[DD-PBE0 on HSE06 geometries] c-elemental silicon, Au-H pair (Au_Si–H_i), -1 charge state, S = 1/2, symmetry close to C1: net spin on all the Au atoms = 0.15 electrons, net spin on all the H atoms = 0.02 electrons, net spin on all the Si atoms = 0.83 electrons
[HSE06] α-quartz silicon(IV) oxide (P3221, #154), Au interstitial (Au_i), 0 charge state, S = 1/2, symmetry close to C1 (remark: this charge is never the stable one): net spin on all the Au atoms = 0.42 electrons, net spin on all the O atoms = 0.48 electrons, net spin on all the Si atoms = 0.10 electrons
[PBEsol on HSE06 geometries] β-trisilicon tetranitride, Au interstitial (Au_i), charge state 0, total spin S = 1/2, approx. point group C3h: net spin on all the Au atoms = 0.41 electrons, net spin on all the N atoms = 0.51 electrons, net spin on all the Si atoms = 0.08 electrons